DFT results

formula	case	functional	shortest Os-O distance (center to ligand) [Å]	longest Os-O distance (center to ligand) [Å]	Os-F distance [Å]	smallest F-Os-O angle [degrees]	largest F-Os-O angle [degrees]	smallest O-Os-O angle [degrees]
gaseous OsO3F⁻	singlet, anion of: fluorotrioxoosmium	ωB97X-D3(BJ)	1.708	1.716	1.970	86	146	105